Q: What does HSE06 hybrid DFT give for Cs₂ZnCdAs₂ in P4̄m2, no. 115?
A: The formation enthalpy is -0.47 eV/atom.

Task: estimate the WC result for TiRhPdGa in F4̄3m, no. 216 (remark: doubtful: it includes the strain energy of another functional's geometry).
Answer: formation enthalpy -0.74 eV/atom